Computed values

compound  space group  system  theory  result
Ca2AsH  P4/mmm, tetragonal  neutral H monovacancy (V_H), 32-atom cell  DFT (PBEsol)  average outward relaxation of the first-neighbor shell around the defect 0.042 Å; largest host-atom relaxation distance 0.042 Å
RhNiAs  P4/nmm, tetragonal  -  r2SCAN meta-GGA  density of states N(E) averaged over approximately E_F ± 0.2 eV 0.145 states/eV per atom